According to r2SCAN meta-GGA, neutral interstitial hydrogen (H_{i}) in tetragonal AgO (silver(II) oxide) (P4_2/mmc) (32-atom supercell, O-rich conditions) (remark: doubtful: it includes the strain energy of another functional's geometry) has an energy of formation of -0.67 eV.
According to DFT (PBE), a neutral selenium monovacancy (VSe) in trigonal ordered HgS0.5Se0.5 (P3m1) (-0.75% biaxial (0001) strain, 36-atom supercell, elemental reference states) has an energy of formation of 1.86 eV.
At the PET-OMat-S (machine-learned potential) level, a neutral carbon monovacancy (VC) (site 3 of 4) in monoclinic ordered Si2.5Ge0.5C2 (Cm) (30-atom cell, chemical potentials of the pure elements) shows an energy of formation of 2.92 eV.
At the vdW-DF-C09 level, a neutral silicon monovacancy (VSi) in tetragonal ordered Ge0.5Si0.5O2 (P-42_1m) (24-atom cell, chemical potentials of the pure elements) (remark: doubtful: it includes the strain energy of another functional's geometry) shows an energy of formation of 14.05 eV.
According to MACE-MPA-0 (machine-learned potential), a neutral germanium monovacancy (VGe) in monoclinic ordered Ge0.25Si0.75O2 (P2/m) (48-atom cell, chemical potentials of the pure elements) has an energy of formation of 9.91 eV.
At the PBEsol+D3(BJ) level, a neutral nitrogen monovacancy (VN) (next to 1 Ge and 2 Si) in tetragonal ordered Ge0.5Si2.5N4 (I-4) (28-atom cell, chemical potentials of the pure elements) (remark: doubtful: it includes the strain energy of another functional's geometry) shows an energy of formation of 4.41 eV.
According to AM05, a neutral zirconium monovacancy (VZr) (site 1 of 2) in tetragonal ordered Hf0.25Zr0.75O2 (P-42m) (24-atom cell, chemical potentials of the pure elements) (remark: doubtful: it includes the strain energy of another functional's geometry) has an energy of formation of 16.43 eV.
According to MACE-MPA-0 (machine-learned potential), a neutral sulfur monovacancy (VS) (site 3 of 4) in 8H-zinc sulfide (48-atom supercell, Zn-rich conditions) has an energy of formation of 2.08 eV.